Simulation summary

1. ordered Zr$_{0.5}$Ti$_{0.5}$N (P4/mmm), isolated Sr impurity: r²SCAN (remark: it replaces Ti) ΔH$_{sol}$ at saturation 1.06 eV, ΔV on adding the solute 11.4 Å³ per solute atom
2. Cr$_{6}$CN$_{2}$ (P$\bar{3}$1m), dilute Nb$_{\mathrm{Cr}}$ defect: r²SCAN ΔH$_{sol}$ at saturation 0.97 eV, ΔV on adding the solute 5.3 Å³ per solute atom
3. Nb$_{3}$Te$_{4}$ (P6$_{3}$/m), isolated Ge impurity: r²SCAN+rVV10 (remark: it replaces Te) ΔH$_{sol}$ at saturation 1.02 eV, ΔV on adding the solute -10.4 Å³ per solute atom
4. Ca$_{2}$Pd$_{5}$Cu$_{2}$In (P4/mbm), isolated Ir impurity: r²SCAN (remark: it replaces Pd) ΔH$_{sol}$ at saturation 0.45 eV, ΔV on adding the solute -0.7 Å³ per solute atom